isolated neutral Sn–Pt diatomic system, lowest electronic state found, spin-unrestricted
functional: scalar-relativistic Hartree-Fock
remark: unlike r2SCAN's
net number of unpaired spins at a separation of 0.45 Å: 2
net number of unpaired spins at a separation of 0.6 Å: 2
net number of unpaired spins at a separation of 1.5 Å: 2

InGaZnO4 in P2/m, Al on Zn's site next to interstitial O, Ga and Zn ordered in rows, charge +1, C1 symmetry, local vibrational mode: the 3rd highest of 4
functional: r2SCAN meta-GGA
remark: may lie within the host's longitudinal optical band
fraction of the mode's kinetic energy localized on the defect's Al atom: 0.07

the aqueous cleavage of the Ti-O bond of Ti(OH)3-OSi(OH)3 (a cluster model of a silicate of Ti) by H3PO4, 3 further explicit waters, etchant at 1 mol/L, a path on which the metal first binds the new group
functional: ωB97M-V/C-PCM//B3LYP-D4
remark: this method missed its lab check; the change with temperature is unreliable; the metal has fewer neighbors than in many solids, so may react far more easily than its film; the metal may hold too few waters; ωB97M-V's barriers on metals are below measured ones; forms with a further bridge, which can be much lower, were left out
per-bond log10 TST rate (rate in s⁻¹) for 1 M etchant at T = 80 °C: 5.0
per-bond log10 TST rate (rate in s⁻¹) for 1 M etchant at T = 160 °C: 6.5

amorphous Al2O3 with 7.2×10¹⁴ OH/cm², reaction O-H* + Mo(MeCp)(CO)2(NO) → O-Mo(CO)2(NO)* + MeCpH (Mo(MeCp)(CO)2(NO) = dicarbonyl(methylcyclopentadienyl)(nitrosyl)molybdenum), 1.11 nm² cell
functional: rev-vdW-DF2//r2SCAN+rVV10
remark: r2SCAN+rVV10 missed its lab check on barriers; a higher saddle may lie on the way; crowded by its periodic images; one patch of a glass that a learned potential made; the slab has a lower form
activation barrier relative to the adsorbed state: 1.24 eV
transition-state energy referenced to the reactants at infinite separation: 0.30 eV

α-quartz SiO2 in P3221, Ga on Si's site next to interstitial H, charge -1, spin 1/2, about C1 symmetry, nucleus: Ga with 3 O at 1.82 to 1.93 Å, part of the defect and with the most spin
functional: PBEsol on HSE06 geometries
remark: this charge is never the stable one
⁶⁹Ga nuclear quadrupole coupling eQV_zz/h: 20.5 MHz
Voronoi spin population of the atom: 0.511 electrons

interstitial O2 molecule in amorphous In-Ga-Zn oxide (In:Ga:Zn = 1:3:6), Fermi level at the conduction band minimum, against O2 gas
functional: r2SCAN meta-GGA
remark: a learned potential made the glass; not checked against measurements, and a related check on crystals missed; without dispersion
standard deviation of the formation energy across sites adjacent to voids in charge state 0: 0.33 eV
standard deviation of the formation energy across sites adjacent to voids in charge state -1: 0.22 eV
standard deviation of the formation energy across sites adjacent to voids in charge state -2: 0.43 eV

gas-phase dissociative electron attachment e⁻ + ZnMe(OH) → ZnMe + OH⁻
functional: PBE0-D3(BJ)//ωB97X-D3(BJ)
remark: not checked against measurements
0 K thermochemical threshold energy: 2.63 eV

GaN in the flat-layer P6_3/mmc-type hexagonal structure (planarity imposed), 16.7% of cation sites occupied by In, stress-free, one quasi-random Ga40In8N48 cell
functional: DFT (PBEsol)
remark: not checked against measurements
lattice parameter a: 3.372 Å
lattice constant c: 4.797 Å

ligand exchange between [MoO4]²⁻ and C2H4O3 in water (yielding [MoO3(C2H2O3)]²⁻ + H2O), ligand, in any protonation state: glycolate
functional: PBE0-D3(BJ)/SMD//B3LYP-D4 with no outer waters
remark: not checked against measurements, and ωB97M-V/SMD's mean absolute error on binding constants is 8.1 log units
base-10 logarithm of the equilibrium constant at 25 °C: 5.4

α-AlF3, silicon in an interstitial position
functional: HSE06 hybrid DFT
remark: a lower state may be missing; the host's gap may be too narrow; this method missed its lab check
(2+/0) level relative to the valence band maximum: 6.32 eV
(2+/0) level's depth below the conduction band minimum: 4.21 eV
(0/-) level relative to the valence band maximum: 8.68 eV
(0/-) level's depth below the conduction band minimum: 1.85 eV
(-/2-) level relative to the valence band maximum: 9.48 eV
(-/2-) level's depth below the conduction band minimum: 1.05 eV

Na/1T-TiS2 monolayer with one upper-face S monovacancy (one Na atom, no substrate), where it lands from above
functional: r2SCAN+rVV10
q_Bader(Na): 0.90 e
Hirshfeld spin moment of Na: 0.00 μ_B
total spin magnetic moment: 3 μ_B
nearest-neighbour Na–S distance: 2.70 Å

SiO2 on diamond(111), O atom (bonded to 2 Si at 1.61 to 1.62 Å with an angle of 136°; 5.2 Å into the amorphous SiO2 from the interface) in a stack
functional: PBEsol ΔSCF on HSE06 geometries
remark: atoms' shifts narrowly missed their lab check; one small model of the interface
O 1s chemical shift from the average binding energy in the bulk-like region of the amorphous SiO2: -0.11 eV
initial-state contribution to the O 1s core-level shift relative to the mean line inside the amorphous SiO2: -0.11 eV
final-state part of the O 1s CLS (vs. a-SiO2 interior mean): 0.00 eV

fluorinated anatase TiO2(001), with 4.7 terminal F per nm², etch step HCl(g) → Cl (on 1 Ti) + H (on 1 O) (HCl splitting its H-Cl bond, starting over Ti and O), 1.28 nm² cell
functional: ωB97M-V//r2SCAN+rVV10
remark: not checked against measurements; other bonds change too
E_product − E_reactants for the same dissociation (reactants separated, product the lowest in energy found and possibly bonded otherwise than written): -0.70 eV

pristine molybdenum (110) substrate, Cl atom (bonded to 3 Mo of the surface) of reacted SiMe3Cl (split into C3H9Si (on Mo) and Cl (on Mo)), coverage 0.89 per nm²
functional: r2SCAN on r2SCAN+rVV10 geometries
remark: other products may be lower
ground-state partial charge on Cl from Bader analysis: -0.67 e
Q_Bader of Cl (final state, incl. core-hole charge): -0.13 e
adsorbate Bader electron gain in the core-hole state (overstates charge transfer): 0.51

bare (001) face of TiSi2 in the C54 structure (Strukturbericht notation), reaction HfI4 → HfI3* + I*, 1.57 nm² cell
functional: optB88-vdW//r2SCAN+rVV10
remark: r2SCAN+rVV10 missed its lab check on barriers; other bonds change too; the saddle may be that of another motion; the slab has a lower form
activation barrier relative to the adsorbed state: 0.43 eV
transition-state energy referenced to the reactants at infinite separation: -4.10 eV

gaseous BCl2(OPh)⁺, doublet, cation of: dichloro(phenoxy)borane
functional: ωB97X-D3(BJ)
shortest center-to-ligand B-Cl distance: 1.709 Å
maximum centre-to-ligand B–Cl distance: 1.724 Å
d(B–O): 1.417 Å
Cl-B-Cl bond angle: 125 degrees
smallest Cl–B–O bond angle: 116 degrees
θ_max(Cl–B–O): 119 degrees

wz-ZnO with a cation-site Mg concentration of 75%, stress-free, one quasi-random Mg36Zn12O48 cell, lowest unconstrained path found for polarization reversal in 48 formula units
functional: DFT-LDA
remark: not checked against measurements; the path passes a structure below both polar states; its saddle is one of uniform reversal
energy barrier for polarization reversal: 9.4 meV per formula unit

orthorhombic Ni3Sn in Pmmn, axes a < c < b
functional: r2SCAN + Boltzmann transport with electron-phonon scattering
remark: this method missed its lab check on Hall coefficients for a constant mean free path
low-field ordinary Hall constant at 295 K for a field applied along the a direction (positive if hole-like): -0.360 ×10⁻¹⁰ m³/C
low-field Hall coefficient R0 for H ∥ b at T = 295 K: -0.070 ×10⁻¹⁰ m³/C
low-field ordinary Hall coefficient RH at 295 K for B ∥ c: 0.873 ×10⁻¹⁰ m³/C
ordinary Hall effect (OHE) coefficient averaged over orientations at 295 K (weak field, negative for electrons): 0.148 ×10⁻¹⁰ m³/C
phonon-limited Hall mobility at 295 K from direction-averaged transport coefficients: 1.9 cm²/(V s)

gas-phase negative ion formation via e⁻ + VOCl → VCl⁻ + O
functional: r2SCAN-D4//ωB97X-D3(BJ)
remark: not checked against measurements
0 K thermochemical threshold energy: 5.60 eV

an O vacancy in amorphous In-Ga-Zn oxide (In:Ga:Zn = 2:1:3), 162-atom sample no. 2, Fermi level at the conduction band minimum, against ½O2
functional: HSE06 (relaxed in HSE06)
remark: a learned potential made the glass; not checked against measurements
lowest defect formation energy over all sites, charge state +2: 1.82 eV
lowest defect formation energy over all sites, charge state 0: 2.53 eV

tetragonal TiAlN2 in I41/amd, diffusion of the Cu_N-V_N complex, an ordered alloy
functional: optB86b-vdW on r2SCAN geometries
remark: not checked against measurements
solute–vacancy binding enthalpy at 0 K (positive when the pair is bound): 0.78 eV

wz-AlN with a cation-site Nd concentration of 33.3%, stress-free, one quasi-random Al32Nd16N48 cell, single domain
functional: HSE06 hybrid DFT
remark: not checked against measurements
piezoelectric tensor component e33: 1.50 C m⁻²
piezoelectric tensor component e31: -0.86 C m⁻²
piezoelectric tensor component e15: -0.59 C m⁻²
e31,f piezoelectric coefficient of a substrate-clamped film: -1.55 C m⁻²

hexagonal GaN in P63mc, wurtzite structure, in tension along [2-1-10], other stresses relaxed
functional: r2SCAN meta-GGA
small-strain Young's modulus: 303 GPa

aqueous reaction SiH3-OH + HF2⁻ (Si–O bond scission), 3 further explicit waters, etchant at 1 mol/L, associative path
functional: LC-ωPBE-D3(BJ)/SMD//B3LYP-D4
remark: this method missed its lab check; the change with temperature is unreliable
per-bond log10 TST rate (rate in s⁻¹) for 1 M etchant at T = 80 °C: 2.3